First-principles data

Q: What does PBEsol+DMFT give for Co$_{4}$GaMn$_{3}$ (space group P4/mmm, no. 123)?
A: The largest lasting moment of a d shell in the paramagnet is 3.295 μB and the largest instantaneous moment of a d shell is 3.505 μB.

Q: What does PBEsol+DMFT give for BaFeLaO$_{6}$Ta (space group Cm, no. 8)?
A: The largest lasting moment of a d shell in the paramagnet is 3.827 μB and the largest instantaneous moment of a d shell is 3.854 μB.

Task: estimate the PBEsol+DMFT result for BC2V6 (space group R-3) (-1% biaxial strain in the (0001) plane).
Answer: largest lasting moment of a d shell in the paramagnet 0.142 μB, largest instantaneous moment of a d shell 1.769 μB and mass enhancement of the quasiparticles 1.180

Q: What does PBEsol+DMFT give for CrMnPd$_{6}$ (space group P4/mmm, no. 123)?
A: The largest lasting moment of a d shell in the paramagnet is 4.138 μB and the largest instantaneous moment of a d shell is 4.218 μB.

Q: What does PBEsol+DMFT give for Fe$_{2}$ReSi (space group Fm-3m, no. 225)?
A: The largest lasting moment of a d shell in the paramagnet is 1.124 μB and the largest instantaneous moment of a d shell is 1.926 μB.

Q: What does PBEsol+DMFT give for Br$_{6}$Na$_{2}$Pd (space group R-3, no. 148)?
A: The largest lasting moment of a d shell in the paramagnet is 0.031 μB and the largest instantaneous moment of a d shell is 1.003 μB.

Task: estimate the PBEsol+DMFT result for NiVO4 (space group C2/m) (+3% uniaxial strain along [010]).
Answer: largest lasting moment of a d shell in the paramagnet 0.813 μB, largest instantaneous moment of a d shell 1.447 μB and mass enhancement of the quasiparticles 2.988

Task: estimate the PBEsol+DMFT result for MnRu$_{5}$Si$_{4}$ (space group P4/mmm, no. 123) (remark: not the ground state).
Answer: largest lasting moment of a d shell in the paramagnet 3.503 μB and largest instantaneous moment of a d shell 3.685 μB